Computed values

1. ordered Sc0.5In0.5N (C2/m, #12): DFT-PBEsol lattice constant a 10.69 Å, lattice constant b 3.233 Å, lattice constant c 5.567 Å, density 6.566 g/cm³, mean distance to the nearest neighbour 2.252 Å, β of the conventional cell 99.20 °